Calculated properties

CoTe2 in Pnnm, (010) surface, 9.3 Å film
functional: PBEsol
density of states N(E) averaged over approximately EF ± 0.2 eV: 0.660 states/eV per atom

O4 Si1 Sn1 in No. 20, neutral Vac_Si, 24-site supercell, all Δμ = 0 relative to the elemental phases
functional: PBE
formation energy: 14.06 eV

rhombohedral chromium(III) chloride in No. 148, 2D form, 2 ML
functional: HSE06
E_vac − E_CBM: 4.42 eV

Hf1 Ni2 Si2 in No. 139, (100) surface plane, 3.7 Å thick
functional: PBEsol
nearest-neighbor distance averaged over all atoms: 2.316 angstrom
vertical distance between the film's topmost and bottommost nuclei: 2.393 angstrom
closest atom–atom distance: 2.223 angstrom

wurtzite gallium nitride in No. 186, (10-10) surface plane, 11.0 Å thick
functional: Stillinger-Weber (force field)
specific surface energy: 2.09 J/m^2

Ir1 Si2 Ti1 in No. 11, (010) surface plane, 6.0 Å thick
functional: PBE
density of states N(E) averaged over approximately EF ± 0.2 eV: 0.704 states/eV per atom

Hf1 N5 Nb2 Ta1 Zr1 in No. 44
functional: PBE
E_form: -1.29 eV per atom

Nb5Se4 in I4/m, neutral Nb interstitial, 27-atom cell, Nb-rich
functional: PBEsol
formation energy: 2.69 eV

Cd1 Hg1 S1 Se1 in No. 160, (11-20) surface plane, 6.4 Å thick
functional: PET-OMat-S (machine-learned potential)
specific surface energy: 0.24 J/m^2

Pt1 Si2 Zr1 in No. 31, (010) surface plane, 11.5 Å thick
functional: MACE-MPA-0 (machine-learned potential)
specific surface energy: 1.72 J/m^2

In2Ga2MgCdO8 in Cm
functional: PBEsol
ΔH_mix relative to InGaCdO4 (R3m) and InGaMgO4 (R3m): 6.113 meV per atom

Ba3 O12 Pb1 S4 in No. 6
functional: SevenNet-l3i5 (machine-learned potential)
ΔH_mix relative to PbSO3 (Pnma) and BaSO3 (Pnma): -2.927 meV per atom

Al3 As1 N2 in No. 8, S_As, 1-in-5 replacement
functional: r²SCAN
density of states N(E) averaged over approximately EF ± 0.4 eV: 0.081 states/eV per atom

germanium diselenide (GeSe2), Bi_Ge in a sheet, 1-in-12 replacement
functional: PET-OMAD-S (machine-learned potential)
energy of substitution: 0.54 eV

HfGeO4 in Cmmm
functional: BLYP
remark: doubtful: it includes the strain energy of another functional's geometry
E_form: -2.58 eV per atom

ScNbS2Se2 in Pm
functional: PBE+D3(BJ)
calculated bandgap: 0.00 eV